Calculations on an O atom (bonded to 2 In, 1 Ga and 1 Zn at 1.84 to 2.30 Å) in amorphous InGaZnO4 (a-InGaZnO4) (defect-free quenched configuration #2) with HSE06 on r²SCAN geometries (remark: such values missed their lab check; a learned potential made the glass; the sign means little, as η is near 1) yield a quadrupole coupling C_Q of ¹⁷O of -3.15 MHz.